{"compound": "rock-salt NdS", "system": "neutral Vac_Nd defect, 32-atom supercell", "method": "GGA-PBEsol", "mean outward shift of the defect site's first shell of neighbours [Å]": 0.010, "largest shift of a host atom [Å]": 0.025}
{"compound": "Y3SeS2", "space_group": "Immm", "method": "PET-MAD-S 1.6 (machine-learned potential)", "transverse speed of sound in a polycrystal [km/s]": 2.698, "elastic Debye temperature [K]": 320.4}
{"compound": "Rh3 Te2", "space_group": "#63", "method": "GGA-PBE", "density of states within about 0.4 eV of the Fermi level [states/eV per atom]": 0.638}
{"compound": "Y3ScB8", "space_group": "P6/mmm", "method": "r²SCAN", "density of states within about 0.4 eV of the Fermi level [states/eV per atom]": 0.296, "energy of mixing from ScB2 and YB2 in the P6/mmm structure [meV/atom]": 20.08}
{"compound": "Cd2 Ge1 O12 Sn3 Zn2", "space_group": "#146", "method": "MACE-MPA-0 (machine-learned potential)", "volume [Å³ per atom]": 12.3}
{"compound": "Mo1 S4 W1", "space_group": "#6", "system": "2D sheet, 1L", "method": "HSE06@PBE", "ionization energy [eV]": 5.99}
{"compound": "rock-salt TiN", "space_group": "#225", "method": "GGA-PBEsol", "density of states within about 0.2 eV of the Fermi level [states/eV per atom]": 0.405, "mean Fermi velocity [10⁵ m/s]": 7.284}
{"compound": "As1 B2 In4 P5", "space_group": "#8", "method": "HSE", "calculated band gap [eV]": 0.88}
{"compound": "Al1 Cd1 Ga1 Te4", "space_group": "#82", "method": "MS2", "electron effective mass [electron masses]": 0.53}
{"compound": "WSiC2", "space_group": "P63mc", "method": "GGA-PBE", "bulk modulus [GPa]": 220}
{"compound": "Hf2 S4 Se2 Zr1", "space_group": "#12", "method": "r2SCAN+D3(BJ)", "formation energy [eV per atom]": -1.78}
{"compound": "TaN", "space_group": "P-62m", "system": "B substituting for N, 1 in 18", "method": "GGA-PBE", "remark": "doubtful: it includes the strain energy of another functional's geometry", "substitution energy [eV]": 2.57}